A Si–H defect pair (Si_Hf–H_i) in ferroelectric orthorhombic hafnia (defect charge 0, electron spin 1/2, point symmetry ~C1) was studied in DD-PBE0 on HSE06 geometries (remark: this charge is never the stable one; the electron may be partly the host's own), where its net spin magnetization summed over all H sites equals 0.22 electrons, its net spin magnetization summed over all Hf sites equals 0.03 electrons, its net spin magnetization summed over all O sites equals 0.36 electrons and its net spin magnetization summed over all Si sites equals 0.39 electrons.

A N–H defect pair (N_O–H_i) in cubic yttria (defect charge -1, electron spin 1/2, point symmetry ~C1) was studied in HSE06 hybrid DFT (remark: this charge is never the stable one), where its net spin magnetization summed over all H sites equals 0.00 electrons, its net spin magnetization summed over all N sites equals 0.01 electrons, its net spin magnetization summed over all O sites equals 0.38 electrons and its net spin magnetization summed over all Y sites equals 0.61 electrons.

A Ta–H defect pair (Ta_Hf–H_i) in HZO in No. 7 (polar o-phase, (001) planes stacked Hf/Zr/Hf/Zr, q = +1, spin state S = 1/2, local symmetry ~C1) was studied in r2SCAN on HSE06 geometries (remark: this charge is never the stable one), where its net spin magnetization summed over all H sites equals 0.02 electrons, its net spin magnetization summed over all Hf sites equals 0.02 electrons, its net spin magnetization summed over all O sites equals 0.22 electrons, its net spin magnetization summed over all Ta sites equals 0.64 electrons and its net spin magnetization summed over all Zr sites equals 0.10 electrons.

Within r2SCAN on HSE06 geometries, a La–H defect pair (La_Zr–H_i) in monoclinic zirconium dioxide in No. 14 (defect charge -1, electron spin 1/2, point symmetry ~C1) (remark: this charge is never the stable one) is found to have a net spin magnetization summed over all H sites of 0.02 electrons, a net spin magnetization summed over all La sites of 0.01 electrons, a net spin magnetization summed over all O sites of 0.32 electrons and a net spin magnetization summed over all Zr sites of 0.66 electrons.

Within DD-PBE0 on HSE06 geometries, a N–H defect pair (N_O–H_i) in magnesium oxide (q = -1, S = 1/2, approximate Cs symmetry) (remark: this charge is never the stable one) is found to have a net spin magnetization summed over all H sites of 0.52 electrons, a net spin magnetization summed over all Mg sites of 0.02 electrons, a net spin magnetization summed over all N sites of 0.00 electrons and a net spin magnetization summed over all O sites of 0.46 electrons.